Computed values

| Crystal | Space group | System | Theory | Density of electronic states g(E) within roughly 0.2 eV on either side of the Fermi level [states/eV per atom] |
|---|---|---|---|---|
| IrPt₅ | C2/m, No. 12 | P = 16 GPa | r2SCAN | 1.389 |
| In₂AlP₃ | I4/mmm, No. 139 | lattice fixed to that of In₂AlAs₃ | r2SCAN+D4 | 0.481 |